First-principles data

Al(CH3CH(CH2)CH3)Cl2 on an Al-terminated D0₂₃-ZrAl3(110) slab | rev-vdW-DF2 | ΔE_ZPE,ads -0.01 eV | net adsorbate charge (Bader partitioning of the electron density) -1.13 e | work-function difference between the surface with and without the adsorbate, one adsorbate per 1.47 nm² 0.22 eV | maximum harmonic vibrational wavenumber of the adsorbate 2990 cm^-1
CH3CHCH2 on Pt(111) | rev-vdW-DF2 | ΔE_ZPE,ads 0.05 eV | net adsorbate charge (Bader partitioning of the electron density) 0.09 e | work-function difference between the surface with and without the adsorbate, one adsorbate per 1.29 nm² -0.59 eV | maximum harmonic vibrational wavenumber of the adsorbate 3024 cm^-1